Calculated properties

compound & symmetry & functional & result \\
\hline
Pd₂Pt₉Ag & P4/mmm & r2SCAN meta-GGA & mean Bader basin volume (Pd) 13.5 Å³; mean Bader basin volume (Pt) 16.0 Å³; mean Bader basin volume (Ag) 13.2 Å³ \\
Sc₆Au₂CO & Fm3̄m & r2SCAN meta-GGA & electrons per atom (filled shells, Sc 3d) 1.8; band centre from the Fermi level (filled shells, Sc 3d) -2.01 eV; electrons per atom (filled shells, Au 5d) 9.5; band centre from the Fermi level (filled shells, Au 5d) -4.61 eV; electrons per atom (filled shells, C 2p) 3.5; band centre from the Fermi level (filled shells, C 2p) -2.85 eV \\
Cu₅Si₂S₇ & Cc & r2SCAN meta-GGA & electrons per atom (filled shells, Cu 3d) 9.7; band centre from the Fermi level (filled shells, Cu 3d) -1.95 eV; electrons per atom (filled shells, Si 3p) 2.2; electrons per atom (filled shells, S 3p) 4.8; band centre from the Fermi level (filled shells, S 3p) -4.22 eV \\
Y₂Fe₇B₃ & P6/mmm & r2SCAN meta-GGA & mean Bader charge (Y) 1.61 e; mean Bader charge (Fe) -0.06 e; mean Bader charge (B) -0.92 e \\